{"compound": "calcium zirconate (CaZrO₃)", "space_group": "#63", "system": "at 600 K", "method": "r2SCAN meta-GGA", "frequency below which heat is carried (50%) [cm-1]": 122, "frequency below which heat is carried (90%) [cm-1]": 355}
{"compound": "Ca2AlTaO6", "space_group": "P21/c", "system": "holes", "method": "HSE06 with spin–orbit coupling", "Seebeck coefficient at 900 K (doping 1e+18 per cm³) [μV/K]": 898, "Seebeck coefficient at 900 K (doping 1e+19 per cm³) [μV/K]": 700, "Seebeck coefficient at 900 K (doping 1e+20 per cm³) [μV/K]": 501, "Seebeck coefficient at 900 K (doping 1e+21 per cm³) [μV/K]": 304}
{"compound": "Sn2IF3", "space_group": "Cmcm", "method": "HSE06 hybrid DFT", "electronic permittivity": 4.39, "refractive index": 2.10, "birefringence": 0.220, "reflectance below the gap": 0.125, "electronic polarisability [Å³ per formula unit]": 17.5}
{"compound": "B₂CS", "space_group": "#122", "system": "free holes", "method": "HSE06 with spin–orbit coupling", "Seebeck coefficient at 600 K (doping 1e+18 per cm³) [μV/K]": 567, "Seebeck coefficient at 600 K (doping 1e+19 per cm³) [μV/K]": 370, "Seebeck coefficient at 600 K (doping 1e+20 per cm³) [μV/K]": 186, "Seebeck coefficient at 600 K (doping 1e+21 per cm³) [μV/K]": 70}
{"compound": "NaBa3BiO6", "space_group": "R-3c", "method": "r2SCAN meta-GGA", "remark": "without LO-TO splitting", "top optical phonon [cm-1]": 555}
{"compound": "molybdenum tribromide (MoBr₃)", "space_group": "#193", "method": "r²SCAN+U+rVV10", "nearest neighbours (Mo–Br) [Å]": 2.62}
{"compound": "octalithium silicate (Li₈SiO₆)", "space_group": "#185", "system": "at 600 K", "method": "r2SCAN meta-GGA", "frequency below which heat is carried in 100 nm grains (50%) [cm-1]": 114, "frequency below which heat is carried in 100 nm grains (90%) [cm-1]": 233}
{"compound": "Ca₂GaAlO₅", "space_group": "#46", "system": "free holes", "method": "HSE06 with spin–orbit coupling", "Seebeck coefficient at 300 K (doping 1e+18 per cm³) [μV/K]": 588, "Seebeck coefficient at 300 K (doping 1e+19 per cm³) [μV/K]": 389, "Seebeck coefficient at 300 K (doping 1e+20 per cm³) [μV/K]": 192, "Seebeck coefficient at 300 K (doping 1e+21 per cm³) [μV/K]": 38}
{"compound": "LaGaSe₂", "space_group": "#8", "method": "r²SCAN+rVV10 and r²SCAN", "remark": "signs depend on the cell's orientation", "piezoelectric stress coefficient (e11) [C/m²]": 0.00, "piezoelectric stress coefficient (e12) [C/m²]": -0.06, "piezoelectric stress coefficient (e13) [C/m²]": -0.07, "piezoelectric stress coefficient (e15) [C/m²]": 0.11, "piezoelectric stress coefficient (e24) [C/m²]": -0.34, "piezoelectric stress coefficient (e26) [C/m²]": 0.01}
{"compound": "ilmenite-type LiTaO3", "space_group": "R-3", "method": "HSE06 hybrid DFT", "electronic permittivity": 3.70, "refractive index": 1.92, "birefringence": 0.292, "reflectance below the gap": 0.100, "electronic polarisability [Å³ per formula unit]": 6.32, "experiment": "LiTaO3 (R3c): electronic permittivity 4.527 (single crystal, along c, 300 K, polarized infrared reflectivity), refractive index 2.175 (single crystal, at 589 nm), size of the birefringence 0.002 (stoichiometric, negative sign)"}
{"compound": "manganese pyrophosphate (Mn₂P₂O₇)", "space_group": "#14", "method": "r²SCAN+U", "rms displacement along one axis at 298 K (Mn) [Å]": 0.087, "rms displacement along one axis at 298 K (P) [Å]": 0.071, "rms displacement along one axis at 298 K (O) [Å]": 0.107}
{"compound": "ZnSnSbP", "space_group": "#9", "method": "r²SCAN+rVV10 and r²SCAN", "strongest infrared line [cm-1]": 322, "strongest infrared line's intensity [km/mol]": 248, "total infrared intensity [km/mol]": 907, "highest polar longitudinal frequency [cm-1]": 343}
{"compound": "half-Heusler hafnium nickel tin", "space_group": "#216", "method": "r2SCAN meta-GGA", "highest phonon frequency [cm-1]": 254, "highest longitudinal phonon frequency at gamma [cm-1]": 254, "mean phonon frequency [cm-1]": 164, "Debye temperature of the mean phonon frequency [K]": 315, "widest phonon gap [cm-1]": 14, "zero point energy [meV/atom]": 30.5}
{"compound": "CaBPO5", "space_group": "P3121", "system": "holes", "method": "r²SCAN with spin–orbit coupling", "Seebeck coefficient at 900 K (doping 1e+18 per cm³) [μV/K]": 749, "Seebeck coefficient at 900 K (doping 1e+19 per cm³) [μV/K]": 550, "Seebeck coefficient at 900 K (doping 1e+20 per cm³) [μV/K]": 351, "Seebeck coefficient at 900 K (doping 1e+21 per cm³) [μV/K]": 146}
{"compound": "Cu₃NbTe₂S₂", "space_group": "#35", "method": "r2SCAN meta-GGA", "rms displacement at 298 K (Cu, a) [Å]": 0.113, "rms displacement at 298 K (Cu, b) [Å]": 0.121, "rms displacement at 298 K (Cu, c) [Å]": 0.118, "rms displacement at 298 K (Nb, a) [Å]": 0.076, "rms displacement at 298 K (Nb, b) [Å]": 0.082, "rms displacement at 298 K (Nb, c) [Å]": 0.082}
{"compound": "perovskite strontium hafnium sulfide", "system": "mobile electrons", "method": "r²SCAN with spin–orbit coupling", "Seebeck coefficient at 900 K (doping 1e+18 per cm³) [μV/K]": -693, "Seebeck coefficient at 900 K (doping 1e+19 per cm³) [μV/K]": -495, "Seebeck coefficient at 900 K (doping 1e+20 per cm³) [μV/K]": -300, "Seebeck coefficient at 900 K (doping 1e+21 per cm³) [μV/K]": -118}